PET-MAD-S 1.6 (machine-learned potential) predicts that ZrPtS4 (space group I41md) has a ΔEf of -0.85 eV atom⁻¹.
BEEF-vdW gives Fe7Ni3 (space group C2/m) (-1% uniaxial strain along [001]) a D(E) averaged from about 0.2 eV below to about 0.2 eV above EF of 1.020 states/eV per atom, a spin polarisation near the Fermi level of -33.80 % and a maximum site-projected spin moment of 2.460 Bohr magnetons.
DFT-LDA predicts that ZnTe (space group P4/nmm) has a computed bandgap energy of 0.17 eV. Experiment gives ZnTe (F-43m) a band gap of 2.3 eV (bulk).
MS-PBEl gives hexagonal cobalt monogermanide (CoGe) (space group P63/mmc) (initial structure: wurtzite) (remark: doubtful: it includes the strain energy of another functional's geometry) a ΔEf of 0.30 eV atom⁻¹.
PBEsol+DMFT gives tetragonal Fe5BSi2 (space group I4/mcm) a computed bandgap energy of 0.00 eV.
PET-OMAD-S (machine-learned potential) gives monoclinic Pb3Se4 (space group C2/m) a lowest zone-center optical phonon frequency (negative if imaginary) of 39.10 cm-1.
PET-OMAD-S (machine-learned potential) gives tetragonal PtBa2LiO6 (space group P4/mmm) (P4/mmm chemical order, 33% hetero-pairs) an energy per atom referenced to the Fm-3m atomic arrangement of 276.8 meV/atom.
BEEF-vdW gives L12 Fe3Pt (space group Pm-3m) an elastic constant C33 of 175.2 GPa, an elastic constant C44 of 51.49 GPa and a maximum site-projected spin moment of 2.757 Bohr magnetons. In experiments on it, the ordered moment is 2.7 μB (Cu3Au type, for Fe, 4.2 K, atomically ordered).